Calculated properties

rock salt lead selenide, point defect P_Se, Δμi = 0 for all elements, relative to the elemental phases by r²SCAN+rVV10 with HSE06 band edges (remark: not checked against measurements) -> formation energy with the Fermi level at midgap 1.52 eV, most stable charge state with the Fermi level at midgap -1 e
Ru2Al3 (No. 139), tin diffusion by exchange with a vacancy, on the Al sublattice, in a pair with one Al vacancy by RPBE on r²SCAN geometries (remark: not checked against measurements; an upper bound; activation energies built on it missed their lab check) -> activation energy for migration within the (001) plane 1.48 eV, upper-bound activation energy for migration in three dimensions 3.61 eV, highest saddle-point energy for solute jumps, relative to the most stable solute–vacancy pair 0.98 eV
P-4m2 InAlP2 doped with 6.8×10^20 cm^-3 Te on P sites (3.12% substitution), long-range-ordered alloy, regularly spaced neutral dopants, constrained to the pristine r2SCAN cell, no SO coupling by HSE06 on r²SCAN geometries (remark: not checked against measurements) -> folding-corrected band slope dE/dk at the Fermi surface relative to the undoped band's 1.04, spectral weight of the unfolded band at the Fermi surface 89 %, fraction of the band's weight on tellurium at the Fermi surface 2.3 %, site-projected band weight at the Fermi surface (replaced atom, before doping) 1.2 %
CH3CH(CH3)NCHCH3* on Al/Cu-terminated θ-CuAl2(101) by optB88-vdW//rev-vdW-DF2 (remark: the same calculation in rev-vdW-DF2 missed its lab check) -> adsorption energy ΔE_ads (exothermic negative) -1.41 eV, ΔE_form with CH4, NH3 and H2 gases as the energy reference 3.07 eV
non-crystalline SiO2 with 4.1 F atoms per square nanometre, etch step (*O)2SiF2 + Cl2(g) → (*O)SiClF2 + *OCl (Cl2 breaking the Si-O back bond), Si site with initial d(Si–F) = 1.56, 1.58 Å and d(Si–O) = 1.60, 1.61 Å, 1.45 nm² supercell by r²SCAN+rVV10 (remark: one patch of a glass that a learned potential made; one site of one small amorphous model; the surface is metastable, as it has a lower form) -> QTAIM charge of the reacting O atom in the transition state -1.28 e, QTAIM charge of the reacting Si atom in the transition state 3.32 e
rutile SnO2 (P42/mnm), Pd on Sn's site, charge +1, spin 1/2, about C2v symmetry, nucleus: Sn with 6 O at 2.06 to 2.09 Å, 4.87 Å from the atom with the most spin, mean of 4 alike by HSE06 hybrid DFT (remark: the isotropic part lacks core polarization) -> Fermi contact term of the ¹¹⁹Sn hyperfine interaction 11.5 MHz, A_dip(¹¹⁹Sn) (A∥ = A_iso + 2A_dip) -0.44 MHz
monoclinic zirconia (No. 14), V_O–Sr_Zr pair, charge state -1, total spin 1/2, O site with CN = 3 (avg. O–Zr 2.09 Å), point group ≈ C1 by HSE06 hybrid DFT -> net unpaired spin on all oxygen atoms combined 0.29 electrons, net unpaired spin on all strontium atoms combined 0.15 electrons, net unpaired spin on all zirconium atoms combined 0.56 electrons
amorphous InGaZnO4 surface with 6.9 OH groups per nm², band of the Mo-O stretch of O bonded to Ga and Mo (the lower in wavenumber of 2 such; one mode per cell) at the reacting site after the step O-MoO2Cl* + H2O → O-MoO2(OH)* + HCl (earlier: MoO2Cl2 binds at O-H and loses Cl as HCl), 1.2 nm² surface cell by rev-vdW-DF2 (remark: not checked against measurements; one small patch, and a learned potential made the glass; the product may have lower forms) -> out-of-plane IR intensity per cell 0.3 km/mol
hydrogen-terminated Si(111) surface, reaction GeH3SiH3(g) + H* → GeH3* + SiH4(g) (exchange with a surface group; the molecule's Ge atom gives one of its own H atoms to the leaving group, and takes the surface's) at a surface Si atom, cell area 1.15 nm² by transition-state theory on r²SCAN+rVV10 (remark: not checked against measurements) -> log10 of the barrier-crossing rate in s⁻¹ per vacant site from the gas phase at 400 °C and 1 Torr -6.7, log10 of the barrier-crossing rate in s⁻¹ per vacant site from the gas phase at 600 °C and 1 Torr -4.4, log10 of the barrier-crossing rate in s⁻¹ per vacant site from the gas phase at 800 °C and 1 Torr -2.9, log10 of the barrier-crossing rate in s⁻¹ per vacant site from the gas phase at 1000 °C and 1 Torr -1.9, log10(k/s⁻¹) from the adsorbed state at 400 °C 2.4
initially bare TiN(100), then modified (added F: 8.4 per nm²), recoil ejection of TiF from the surface, kick along the outward normal to the group TiF as a whole, which has 5 Ti-N bonds to the surface and whose Ti lies 1.77 Å below the highest atom, 0.71 nm² cell at 0 K by r²SCAN molecular dynamics (remark: not checked against measurements) -> outward E_kin of TiF after escape (estimate for 10.97 eV recoil) 0.87 eV, outward E_kin of TiF after escape (estimate for 11.85 eV recoil) 2.15 eV
Ge dangling bond (backed by two Ge and one Si) with added OH near the interface of SiO2 on relaxed Si0.25Ge0.75(001), at a depth of 0.5 Å in the Si0.25Ge0.75 from interface 2 by HISS (remark: one site in one model; the site was built around H, so may be tight; a lower structure may be missing; not checked against measurements) -> binding energy with respect to a gas-phase OH radical, positive when bound, with charge q = 0 before and after 3.80 eV, Eb(OH) relative to the isolated OH radical, Eb > 0 if bound, EF = EV of Si0.25Ge0.75 3.80 eV, Eb relative to an isolated OH radical (positive if bound), EF at midgap of Si0.25Ge0.75 3.55 eV, binding energy relative to the gas-phase OH radical (positive when bound), Fermi energy at the CBM of Si0.25Ge0.75 3.00 eV
amorphous indium-zinc oxide (1:2 In:Zn), O atom (bonded to 2 In and 2 Zn; 3.46 Å from the defect) at an O vacancy holding one H (charge +1; as H on metal; the missing O was bonded to 2 In and 1 Zn; nearest metals Zn at 1.8 Å, In at 2.0 Å, In at 2.3 Å, In at 3.2 Å and Zn at 3.5 Å) by r2SCAN meta-GGA (remark: not checked against measurements; a learned potential made the glass; without the cell's charged background, about 0.2 eV higher per unit of positive charge; with the core hole its sign may differ) -> initial-state oxygen 1s core-electron binding energy minus its mean value in the film without defects 0.37 eV, O 1s binding energy shift in the initial-state approximation, relative to the same atom without the defect 0.27 eV
zircon-type hafnium silicate, point defect Ni_Hf, charge -2, spin 1, about C2v symmetry, nucleus: Ni with 6 O at 2.07 to 2.20 Å, part of the defect and with the most spin by DD-PBE0 on HSE06 geometries (remark: transition-metal guests' couplings missed their lab check; much of the isotropic part may be the PAW potential's error; the orbital term is left out, and may be large) -> ⁶¹Ni isotropic hyperfine coupling constant a_iso 71.3 MHz
hexagonal La2O3 (P-3m1), F on O's site next to N on O's site, charge -1, spin 1/2, on the O site with 6 La at a mean 2.73 Å and the O site with 4 La at a mean 2.39 Å, about Cs symmetry, nucleus: La with 6 O at 2.37 to 2.97 Å and 1 N at 2.40 Å, 3.82 Å from the atom with the most spin by PBEsol on HSE06 geometries (remark: hardly checked against measurements for such a metal; this charge is never the stable one; the defect's images may have set the spin's place; the orbital term is left out, and may be large; the isotropic part lacks core polarization) -> isotropic part of the ¹³⁹La hyperfine tensor 1.55 MHz, b(¹³⁹La) (A∥ = a_iso + 2b) 5.39 MHz
hydroxylated (001)-oriented monoclinic HfO2 surface with 7.6 × 10¹⁴ bridging OH/cm², band of the antisymmetric Hf-O stretch of O bonded to three Hf (the 3rd highest in wavenumber of 3 such; one mode per cell) at the reacting site before the step O-H* + (O)2HfCl2* → (O)3HfCl* + HCl (earlier: HfCl4 binds at O-H and loses Cl as HCl, then the grafted group loses Cl as HCl to another O-H; one surface proton had also moved), 1.1 nm² surface cell by DFT (PBEsol) -> mean bond distance of the stretching bonds 1.999 angstrom
wurtzite AlN (P63mc), Ca on Al's site next to a vacancy of N, charge +2, atom: N with 3 Al at 1.83 to 1.84 Å and 1 Ca at 2.21 Å, 2.2 Å from the defect by r2SCAN meta-GGA -> ground-state partial charge on nitrogen from Bader analysis -2.29 e, change in N Bader charge relative to the perfect crystal 0.11 e
Ru2Si (No. 62), unsupported 0.2-nm-thick nanosheet with (010) faces, made, conduction along [100] at 300 K, thickness of 1 atomic plane by PBEsol on rescaled r²SCAN geometries (remark: not checked against measurements) -> ballistic electrical conductance per unit transverse length 3.43 G₀/nm, ballistic conductance normalised to cross-sectional area 1.33 ×10¹⁵ S/m², bulk-normalized ballistic conductance per area 2.58, conductivity relative to bulk at the same constant relaxation time 5.37, ratio of majority-spin to total ballistic conductance 46 %
amorphous indium-zinc oxide (5:1 In:Zn), In atom (neighbours O at 2.11, 2.19, 2.24, 2.39 and 2.45 Å; H at 1.77 Å; nearest metal In at 3.30 Å; 1.77 Å from the defect) at an O vacancy holding two H (charge 0; as two H on metals; the missing O was bonded to 2 In and 1 Zn; nearest metals Zn at 1.9 Å, In at 2.2 Å, In at 2.4 Å, Zn at 3.2 Å and In at 3.4 Å) by LAK ΔSCF on r²SCAN geometries (remark: not checked against measurements; a learned potential made the glass; the structure isn't a minimum in HSE06) -> In 3d core-level shift (CLS) from the mean In binding energy in the pristine film -0.05 eV
isolated Ni adatom at the A-type step (square microfacet) of Os(0001) by transition-state theory on PBEsol with r²SCAN+rVV10's prefactor (remark: the same calculation in r2SCAN+rVV10 missed its lab check on barriers) -> rate constant k(25 °C) per path for terrace hops 790000 s⁻¹, rate constant k(100 °C) per path for terrace hops 1.7e+07 s⁻¹, rate constant k(250 °C) per path for terrace hops 6e+08 s⁻¹, rate constant k(400 °C) per path for terrace hops 4.2e+09 s⁻¹
amorphous 10:1:1 indium-gallium-zinc oxide, O atom (neighbours Zn at 1.91 Å (which has 4 O), In at 2.13 Å (6 O), In at 2.21 Å (5 O), In at 2.50 Å (6 O)), undefected host, quenched structure no. 7, broadening width 1 eV, energies corrected to reproduce the experimental peak in ZnO by r²SCAN with a full core hole (remark: such values missed their lab check; a learned potential made the glass) -> oxygen K-edge XAS onset (0.25 Mb cross-section threshold) 531.25 eV, absorption-weighted mean photon energy ⟨E⟩ at the O K edge from 528 to 548 eV 538.26 eV, 1st peak energy in O K-XANES (of 2 peaks) 533.3 eV, E_peak (O K-edge XAS, 2nd of 2 peaks) 538.9 eV
reaction Ni(acac)2(g) + SiH(CH3)3(g) → Ni(s) + SiH3OC(CH3)(CHC(CH3)(O))(g) + 7/2 C2H4(g) + CO2(g), acac: acetylacetonate by r²SCAN+rVV10//rev-vdW-DF2 (remark: this method missed its lab check, putting depositions too far uphill) -> reaction energy (electronic) 4.17 eV, ΔG_rxn (200 °C, each gas at 1 bar) 1.26 eV, ΔG_rxn (300 °C, each gas at 1 bar) 0.73 eV, ΔG_rxn (400 °C, each gas at 1 bar) 0.20 eV
reaction Rh(MeCp)(chd)* + O* → Rh(cyclo[CH2CHCHCHCHCH])(MeCp)* + OH* on Rh(211) precovered with 7.9 O per nm², 1.78 nm² cell, chd: 1,3-cyclohexadiene by rev-vdW-DF2 (remark: this method missed its lab check on clean surfaces' barriers; the layer rearranges into a higher form than its reference, and a lower one may exist; an adsorbate's ring lies on the surface, and has nearly left its metal) -> reaction barrier referenced to the separately adsorbed reactants 0.92 eV
formation of CH3Si(CH3)2SiHCl2 from SiH(CH3)3 and SiCl2 via gas-phase insertion by transition-state theory with Eckart tunneling on PBE0-D3(BJ)//ωB97X-D3(BJ) (remark: the same calculation in ωB97M-V missed its lab check on rates; may be far slower at low pressure) -> log10 of the high-pressure-limit rate constant (cm³ molecule⁻¹ s⁻¹) at 100 °C -18.6, log10 of the high-pressure-limit rate constant (cm³ molecule⁻¹ s⁻¹) at 200 °C -17.8, log10 of the high-pressure-limit rate constant (cm³ molecule⁻¹ s⁻¹) at 300 °C -17.2, log10 of the high-pressure-limit rate constant (cm³ molecule⁻¹ s⁻¹) at 400 °C -16.8
decomposition of adsorbed PtO(CH2CHCH2) to adsorbed PtO and adsorbed CH2CHCH2 on the Pt(111) surface by rev-vdW-DF2 (remark: this method puts whole depositions too far uphill) -> reaction energy at infinite separation of the adsorbed species -0.22 eV
tantalum nitride (No. 187), beryllium diffusion by exchange with a vacancy, on the Ta sublattice, in a pair with one Ta vacancy by optB86b-vdW on r²SCAN geometries (remark: the same calculation in r2SCAN missed its lab check; a structure wasn't relaxed in its final electronic state) -> activation energy of diffusion at a fixed vacancy concentration 1.63 eV
oxygen interstitial close to the amorphous Al2O3/amorphous SiO2 interface, on the a-SiO2 side, 5.5 Å from interface 1, bonds to Si: 2 at charge +1, 2 at charge -2 by r2SCAN meta-GGA (remark: one site in one model; shallow levels aren't counted; includes a wider rearrangement of the stack; the defect moves or rebonds away from this site; its depth differs with its charge) -> thermodynamically stable charge state with EF at the valence band maximum of amorphous Al2O3 0.00 e, defect charge state with the Fermi level at the conduction band edge of amorphous Al2O3 -2 e
pair of neutral La and Re atoms in vacuum, lowest state identified, atoms colliding head-on, vs. initial relative kinetic energy by scalar-relativistic r²SCAN (remark: not checked against measurements) -> distance of closest approach at 1000 eV 0.761 angstrom, distance of closest approach at 3000 eV 0.563 angstrom
Ge(100)-(2×1):H, one H per surface dimer atom, reaction Ge-H* + AlMe3 → Ge-Me* + AlHMe2 (ligand's swap with surface hydrogen), 1.28 nm² supercell by RPBE//r²SCAN+rVV10 (remark: not checked against measurements) -> binding energy before reaction (negative if bound) 0.29 eV, energy of reaction between isolated reactants and isolated products 0.23 eV, reaction energy excluding product desorption (separated reactants to adsorbed products) 0.54 eV, ΔE_des of the gaseous product -0.31 eV
zinc blende aluminum arsenide, Si_Al–Si_Al pair, charge 0, Cs symmetry, local vibrational mode: the 5th highest of 6 found about its light atoms, mostly of atoms other than the defect's Si and Si, in a phonon gap by r2SCAN meta-GGA (remark: the defect has a further local mode, which wasn't calculated) -> fraction of the mode's kinetic energy on one Al atom 2.92 Å from the defect Si atom 0.51, mode kinetic energy fraction on the larger contributor of 2 nearby As atoms 0.15, fraction of the mode's kinetic energy on one Al atom 2.96 Å from the defect Si atom 0.09, fraction of the mode's kinetic energy on one Al atom 2.98 Å from the defect Si atom 0.03, squared amplitude of the normalized mass-weighted eigenvector on a nearby As atom (smaller value of 2 such atoms) 0.03, fraction of the mode's kinetic energy on one As atom 2.40 Å from the defect Si atom 0.02
amorphous Si3N4 with 4.3 × 10¹⁴ F/cm² and 4.3 × 10¹⁴ NH/cm², etch step (*N)2(*NH)SiF + F2(g) → (*N)2SiF2···*NHF (F2 adding across the Si-N back bond (to *NH)), Si site, starting neighbours F 1.59 Å, N 1.69 Å, N 1.80 Å, N 1.84 Å, 1.16 nm² surface cell by RPBE//r²SCAN+rVV10 (remark: not checked against measurements; one patch of a glass that a learned potential made; one site of one small amorphous model; the surface is metastable, as it has a lower form) -> reaction energy from separated reactants to product at the most favorable site found -1.16 eV
Ta (Im-3m), W on Ta's site at the ⟨100⟩ edge dislocation, Burgers vector ⟨100⟩, line along ⟨011⟩, glide plane (011), one defect per 9.3 Å of line by RPBE on PBEsol geometries (remark: the same calculation in r2SCAN missed its lab check) -> binding energy to the dislocation (positive = attractive) 0.17 eV
gas-phase electron-impact dissociative ionization e + ReCl5 → ReCl4⁺ + Cl + 2e by CCSD(T)//ωB97X-D3(BJ) (remark: not checked against measurements) -> thermodynamic energy threshold E_thr at 0 K 10.89 eV